DFT results

GW (G0W0 from LDA) predicts that rock-salt MgSe (Fm-3m, cubic) ((001) biaxial strain, ε = -2%) has a theoretical band gap Eg of 2.67 eV. Experiment gives unstrained MgSe (zinc blende, F-43m) a band gap of 4.05 eV (300 K).